Computed values

PET-OMAD-S+D3(BJ) (machine-learned potential) predicts that Cs2LiAlCl6 [Fm-3m] (+2.25% biaxial strain in the (111) plane, other dimensions held) (remark: without LO-TO splitting) has a highest phonon wavenumber at q = 0 (without LO–TO splitting) of 337 cm^-1.